DFT results

amorphous HfO2 with 6.7 OH per 100 Å² of surface, reaction O-H* + HfCl4 → O-HfCl3* + HCl at a full inhibitor layer of benzoic acid (bound by PhCOOH + OH* → C7H5O2* + H2O; 5.0 per nm²), 1.19 nm² supercell, gas pressure 10 Pa by transition-state theory on optB88-vdW//r2SCAN+rVV10 (remark: not checked against measurements; from a constrained structure, not a true saddle; one patch of a glass that a learned potential made; the final products' energy is unknown; with estimated vibrations) -> log10 of the net rate per site in s⁻¹ at 150 °C, ignoring competing reactions -44.8, log10 of the net rate per site in s⁻¹ at 250 °C, ignoring competing reactions -36.5, log10 of the net rate per site in s⁻¹ at 350 °C, ignoring competing reactions -30.8